Simulation summary

formula  system  method  remark  result
SiH2CH3 adsorbed on Co/Si-terminated CoSi(100) precovered with 0.6 iPr-dad per nm²  1.56 nm² cell, iPr-dad: 1,4-diisopropyl-1,4-diazabutadiene  rev-vdW-DF2  -  d$_{min}$(Si–Co), adsorbate Si to surface Co 2.28 Å; shortest Si_ads–Si_surf distance 2.79 Å; d$_{min}$(H–Co), adsorbate H to surface Co 1.57 Å; C–H bond length in the adsorbate 1.10 Å; C–Si bond length in the adsorbate 1.89 Å; d$_{max}$(Si-H) within the adsorbate 1.78 Å
SiH3SiH2 adsorbed on Si-terminated CoSi2(111) precovered with 3.4 (EtCp) per nm²  1.49 nm² cell  rev-vdW-DF2  the layer has a lower arrangement that the search missed  d$_{min}$(Si–Co), adsorbate Si to surface Co 2.27 Å; shortest Si_ads–Si_surf distance 2.48 Å; d$_{min}$(H–Si), adsorbate H to surface Si 1.71 Å; d$_{max}$(Si-H) within the adsorbate 1.72 Å; r(Si–Si) within the adsorbate 2.38 Å